BaPtBiO6 (P312) | MACE-MPA-0 (machine-learned potential) | lowest optical phonon at the zone centre (negative if imaginary) 74.89 cm⁻¹